First-principles data

wurtzite mercury sulfide (10-10), 14.4 Å film by PET-OMat-S (machine-learned potential) → surface energy σ 0.14 J/m²
Na2PtH6 (111) [Fm-3m], 12.5 Å film by PBE0@PBE → calculated Eg 5.48 eV
ordered Zr0.5Ti0.5N [R-3m], substitutional Mo impurity at the Ti site, 1 in 7 by r²SCAN → energy of substitution 2.96 eV
ordered W0.5Mo1.5N [Imm2] by PBEsol → lattice parameter a 4.178 Å, unit cell dimension b 4.203 Å, cell length c 8.110 Å, crystal density 11.66 g/cc, mean distance to the closest neighbouring atom 2.095 Å, smallest interatomic separation 2.085 Å
LuY (10-10) [R-3m], 5.0 Å film by PBEsol → mean distance to the closest neighbouring atom 3.218 Å, film thickness (nucleus to nucleus) 3.462 Å, smallest interatomic separation 3.184 Å
ordered Hf0.5Zr0.5O2 [P21] by HSE06@PBE → calculated Eg 5.98 eV
NaSb [P21/c], (001) surface, 16.4 Å film by PBEsol → mean distance to the closest neighbouring atom 3.031 Å, film thickness (nucleus to nucleus) 15.04 Å, smallest interatomic separation 2.861 Å
HfZrTiSe6 [P312], two-dimensional structure, 1 layer by vdW-DF-cx → conduction band minimum below the vacuum level 5.29 eV
Ag2GeS3 (010) [Cmc21], 10.6 Å film by PET-MAD-S 1.6+D3(BJ) (machine-learned potential) → surface energy σ 0.43 J/m²
ordered Ge0.75Si0.25 [P3m1], substitutional Ga impurity at the Si site (site 1 of 2), 1 in 8 by PBEsol → lattice parameter a 3.967 Å, cell length c 13.05 Å, average distance from the dopant site to its 4 nearest neighbors 2.427 Å, relative variation of the volume per atom 0.443 %
TaNbW2S8, sheet by PBE → density of electronic states g(E) within roughly 0.4 eV on either side of the Fermi level 0.418 states/eV per atom
Ta2ZrN3 (10-10) [P-62m], 13.7 Å film by optB88-vdW → vacuum work function 5.13 eV
ordered WSe1.5S0.5 [Cm], two-dimensional structure, 1 layer by r²SCAN (remark: doubtful) → valence band maximum below the vacuum level 5.25 eV
CsRbSnF6 (11-20) [P3m1], 12.4 Å film by revPBE → conduction band minimum below the vacuum level 2.73 eV
LiFeO2 (lithium iron(III) oxide) [I41/amd], (001) facet, 8.1 Å film by PBEsol → density of electronic states g(E) within roughly 0.2 eV on either side of the Fermi level 0.426 states/eV per atom, spin polarization near the Fermi level -36.44 %, maximum site-projected spin moment 3.299 Bohr magnetons
TaNbO5 [Pm], neutral Nb-on-Ta antisite, 28-atom cell, from the pure elements by PBEsol → formation enthalpy 0.68 eV
CuPt-ordered GaAs0.5Sb0.5 [R3m] by MACE-MPA-0 (machine-learned potential) → volume 26.8 Å^3/atom
CoCuSi2 (010) [Pmn21], 10.4 Å film by PBE → mean distance to the closest neighbouring atom 2.311 Å, film thickness (nucleus to nucleus) 9.237 Å, smallest interatomic separation 2.248 Å
SrCaTi2O6 [I-42m], neutral Ti-on-Ca antisite, 40-atom cell by PBE (remark: doubtful) → net magnetic moment of the simulation cell (spin only) 0.346 Bohr magnetons, maximum site-projected spin moment 0.623 Bohr magnetons
TiVO4 (010) [Cmmm], 12.9 Å film by LDA → magnetization M 0.17 μB/atom
TiNbN2 [P-6m2] by PBEsol → lowest zone-centre optic mode frequency (negative when imaginary) 202.5 cm⁻¹
wurtzite boron phosphide (11-20), 6.3 Å film by HSEsol → conduction band minimum below the vacuum level 4.05 eV
osbornite (titanium nitride), (001) facet, 12.6 Å film by WC (remark: doubtful: it includes the strain energy of another functional's geometry) → surface energy σ 1.43 J/m²
MnFe (110) [Pm-3m], 5.9 Å film by LDA → magnetization M 1.44 μB/atom
InAl2N3 (11-20) [P3m1], 9.8 Å film by r²SCAN → conduction band minimum below the vacuum level 3.80 eV
rhombohedral bismuth ferrite [R3c], neutral Fe vacancy defect, 30-atom cell by PBE → average displacement of first-nearest-neighbor atoms away from the defect site 0.238 Å, maximum change in position of a host atom 0.287 Å
In3PAs2 [Pmm2] by r2SCAN+D3(BJ) → volume 27.2 Å^3/atom
ordered CdSe0.2Te0.8 [R3m] by PBE → hole eff. mass (directional harmonic avg.) 0.168 m_e
HfGeO4 [Cmmm], (010) surface, 6.7 Å film by HSE06@PBE → calculated Eg 3.67 eV
ZrTiGeSi3 [C2], (100) surface, 8.7 Å film by PBE → density of electronic states g(E) within roughly 0.2 eV on either side of the Fermi level 0.464 states/eV per atom
RhCo [P-6m2] by PBE → formation enthalpy 0.04 eV/atom
Ag3SbSe3 [R3c] by MS2 → calculated largest gap near EF 0.698 eV, calculated ε(lowest unoccupied) − ε(highest occupied) 0.698 eV